DFT results

- Hf4In2N3 (R-3m): DFT-r2SCAN shear elastic modulus 89.6 GPa, Young's modulus of elasticity 226 GPa
- MnSr2SbO6 (I4/m): r2SCAN+U shear elastic modulus 77 GPa, Young's modulus of elasticity 197 GPa
- CsZr2AlSiTe2 (I-4m2): r2SCAN+rVV10 shear elastic modulus 41 GPa, Young's modulus of elasticity 101 GPa
- CdI2-type HfS2: r2SCAN+rVV10 shear elastic modulus 27 GPa, Young's modulus of elasticity 66 GPa
- Rb4TeSe (P21/m): r2SCAN+rVV10 shear elastic modulus 6 GPa, Young's modulus of elasticity 16 GPa
- Mg4CuO5 (C2): r2SCAN+U shear elastic modulus 105 GPa, Young's modulus of elasticity 260 GPa
- AgLa3Sb2Te2 (I212121): r2SCAN+rVV10 shear elastic modulus 28 GPa, Young's modulus of elasticity 72 GPa
- Bi2ZrCa (P-3m1): r2SCAN+rVV10 shear elastic modulus 30 GPa, Young's modulus of elasticity 77 GPa
- NiTb4Li (F-43m): DFT-r2SCAN shear elastic modulus 16 GPa, Young's modulus of elasticity 44 GPa
- TiHf3KN5 (R3m): DFT-r2SCAN shear elastic modulus 111 GPa, Young's modulus of elasticity 276 GPa
- ReVBaO7 (P21): DFT-r2SCAN shear elastic modulus 14 GPa, Young's modulus of elasticity 34 GPa
- Cu3Pt5Li (Pmmm): DFT-r2SCAN shear elastic modulus 64 GPa, Young's modulus of elasticity 174 GPa